DFT-PBEsol predicts that tetragonal NiAgYB2C [I-4m2] has an in-plane ρ0 × λ (⊥ c) of 9.631 10⁻¹⁶ Ω m², a ρλ figure of merit for c-axis transport of 15.28 10⁻¹⁶ Ω m², a Poisson's ratio (Voigt–Reuss–Hill average) of 0.329, an aggregate compressional wave velocity VP of 6.216 km s⁻¹, a polycrystalline transverse sound velocity of 3.142 km s⁻¹ and a Debye temperature from elastic wave velocities of 458.6 K.